Computed values

1. C$_4$H$_5$N$_3$S (P$\bar{1}$, no. 2): r2SCAN+rVV10 mean Bader basin volume V$_{Bader}$ of C 7.5 Å3, mean Bader basin volume V$_{Bader}$ of H 5.4 Å3, mean Bader basin volume V$_{Bader}$ of N 17.1 Å3, mean Bader basin volume V$_{Bader}$ of S 26.1 Å3
2. In$_7$GeIrO$_8$ (F$\bar{4}$3m, no. 216): r²SCAN mean Bader basin volume V$_{Bader}$ of In 16.8 Å3, mean Bader basin volume V$_{Bader}$ of Ge 8.0 Å3, mean Bader basin volume V$_{Bader}$ of Ir 25.6 Å3, mean Bader basin volume V$_{Bader}$ of O 13.9 Å3
3. Ru5AlGe4 (P4/mmm): r²SCAN mean Bader basin volume V$_{Bader}$ of Ru 16.4 Å3, mean Bader basin volume V$_{Bader}$ of Al 5.2 Å3, mean Bader basin volume V$_{Bader}$ of Ge 12.0 Å3
4. Cd$_4$AuPdLi$_2$ (P4/mmm, no. 123): r²SCAN mean Bader basin volume V$_{Bader}$ of Li 3.6 Å3, mean Bader basin volume V$_{Bader}$ of Pd 21.9 Å3, mean Bader basin volume V$_{Bader}$ of Au 25.9 Å3, mean Bader basin volume V$_{Bader}$ of Cd 21.4 Å3
5. B2 AuLu: r²SCAN mean Bader basin volume V$_{Bader}$ of Lu 14.8 Å3, mean Bader basin volume V$_{Bader}$ of Au 28.2 Å3
6. Ni4LuP2 (P42/mnm): r²SCAN mean Bader basin volume V$_{Bader}$ of Lu 12.8 Å3, mean Bader basin volume V$_{Bader}$ of Ni 11.0 Å3, mean Bader basin volume V$_{Bader}$ of P 15.0 Å3
7. Mo$_3$Ti$_2$Si$_4$ (Pnma, no. 62): r²SCAN mean Bader basin volume V$_{Bader}$ of Ti 10.6 Å3, mean Bader basin volume V$_{Bader}$ of Mo 15.5 Å3, mean Bader basin volume V$_{Bader}$ of Si 15.9 Å3
8. Pu$_3$NpK$_3$S$_8$ (R$\bar{3}$m, no. 166): r2SCAN+rVV10 mean Bader basin volume V$_{Bader}$ of K 21.6 Å3, mean Bader basin volume V$_{Bader}$ of Np 19.2 Å3, mean Bader basin volume V$_{Bader}$ of Pu 20.8 Å3, mean Bader basin volume V$_{Bader}$ of S 33.5 Å3
9. TiCs$_2$F$_6$ (Fm$\bar{3}$m, no. 225): r²SCAN mean Bader basin volume V$_{Bader}$ of Cs 35.3 Å3, mean Bader basin volume V$_{Bader}$ of Ti 6.4 Å3, mean Bader basin volume V$_{Bader}$ of F 16.3 Å3
10. Al$_2$Ag$_2$Y (I4/mmm, no. 139): r²SCAN mean Bader basin volume V$_{Bader}$ of Y 17.4 Å3, mean Bader basin volume V$_{Bader}$ of Ag 25.5 Å3, mean Bader basin volume V$_{Bader}$ of Al 15.6 Å3
11. VCaSeO6 (P-31c): r²SCAN mean Bader basin volume V$_{Bader}$ of Ca 12.4 Å3, mean Bader basin volume V$_{Bader}$ of V 6.8 Å3, mean Bader basin volume V$_{Bader}$ of Se 6.3 Å3, mean Bader basin volume V$_{Bader}$ of O 13.5 Å3
12. pure-silica chabazite (SiO2) (R-3m): r²SCAN mean Bader basin volume V$_{Bader}$ of Si 2.7 Å3, mean Bader basin volume V$_{Bader}$ of O 18.3 Å3
13. BiGa$_2$Ag$_2$ (I4/mmm, no. 139): r²SCAN mean Bader basin volume V$_{Bader}$ of Ag 20.0 Å3, mean Bader basin volume V$_{Bader}$ of Ga 17.4 Å3, mean Bader basin volume V$_{Bader}$ of Bi 28.3 Å3
14. Ba2RhTeO6 (R-3m): r²SCAN mean Bader basin volume V$_{Bader}$ of Ba 23.3 Å3, mean Bader basin volume V$_{Bader}$ of Rh 12.2 Å3, mean Bader basin volume V$_{Bader}$ of Te 9.8 Å3, mean Bader basin volume V$_{Bader}$ of O 13.3 Å3
15. Na2Co(SeO4)2·2H2O (P-1): r2SCAN+U mean Bader basin volume V$_{Bader}$ of Na 8.7 Å3, mean Bader basin volume V$_{Bader}$ of Co 9.3 Å3, mean Bader basin volume V$_{Bader}$ of H 1.5 Å3, mean Bader basin volume V$_{Bader}$ of Se 8.2 Å3, mean Bader basin volume V$_{Bader}$ of O 15.6 Å3
16. Cr$_2$Cu$_3$O$_8$ (P$\bar{1}$, no. 2): r2SCAN+U mean Bader basin volume V$_{Bader}$ of Cu 10.5 Å3, mean Bader basin volume V$_{Bader}$ of Cr 7.3 Å3, mean Bader basin volume V$_{Bader}$ of O 13.4 Å3